{"compound": "OH-terminated α-quartz SiO₂(0001) (geminal silanols, 9.7 OH/nm²)", "system": "etch step (*O)SiF3 + Cl2(g) → *OCl + SiClF3(g) (Cl2 breaking the last Si-O back bond; once the site has reacted with 1 HF), A_cell = 1.44 nm²", "method": "r2SCAN+rVV10", "remark": "this method missed its lab check on barriers; a lower path may exist", "E_act (adsorbed reactants → TS) [eV]": 2.92, "ΔE‡ measured from the separated reactants [eV]": 2.71, "Ea,rev (from adsorbed products) [eV]": 1.60, "overall barrier height (greatest energy of any state above any preceding one, desorption steps included) [eV]": 2.92}
{"compound": "Si(100)-(2×1), with one Cl on each dimer atom", "system": "etch step (*Si)2(*SiCl)Si• + SF4(g) → (*Si)2(*SiCl)SiF + SF3(g) (the dangling bond taking F from SF4), 1.18 nm² cell", "method": "rev-vdW-DF2//r2SCAN+rVV10", "remark": "r2SCAN+rVV10 missed its lab check on barriers; its electronic state is in doubt; semilocal DFT tends to lower or remove radicals' barriers", "E(TS) − E(adsorbed state) [eV]": 0.14, "energy of the TS referenced to the separated reactants [eV]": -0.18, "reverse activation barrier relative to the adsorbed products [eV]": 1.69, "overall barrier height with desorption, max(Ej − Ei) for state j after state i [eV]": 0.20}
{"compound": "H-covered silicon (001) surface with 2×1 periodicity, apart from the reaction site, containing one Ge atom in the nearest like top-layer site not bonded to the reaction site", "system": "reaction Cl* + H* → HCl(g) (recombinative desorption) at neighbouring atoms of two dimers in one row (Si-Cl and Si-H), in-plane supercell area 2.36 nm²", "method": "RPBE//r2SCAN+rVV10", "remark": "r2SCAN+rVV10 missed its lab check on barriers; a lower path may exist; the saddle may be that of another motion", "reaction barrier [eV]": 2.86, "Ea,rev (from adsorbed products) [eV]": 0.03, "overall kinetic barrier for reaction and desorption (largest cumulative climb between any state and a later one) [eV]": 2.86}
{"compound": "β-Si₃N₄(101̄0) substrate with reactive-site densities of 4.5 NH₂/nm² and 4.5 NH/nm²", "system": "reaction N-H* + SiMe3(NMe2) → N-SiMe3* + HNMe2 (first ligand exchange), in-plane supercell area 1.32 nm²", "method": "rev-vdW-DF2//r2SCAN+rVV10", "remark": "r2SCAN+rVV10 missed its lab check on barriers", "barrier height referenced to the adsorbed state [eV]": 1.78, "apparent barrier referenced to separated reactants [eV]": 1.13, "Ea,rev (from adsorbed products) [eV]": 1.55, "overall kinetic barrier for reaction and desorption (largest cumulative climb between any state and a later one) [eV]": 1.78}